orthorhombic Ba2 O9 Sr1 Ti3 [Cmmm, #65] by GGA-PBEsol => volume per atom 12.4 A^3/atom